Calculated properties

Within r²SCAN, tetragonal Fe2Pt3Au [P4/mmm, no. 123] is found to have a mean atomic volume of 14.8 Å³ per atom.

Within r²SCAN, rhombohedral Ta4C3 [R3m, no. 160] is found to have a mean atomic volume of 12.3 Å³ per atom.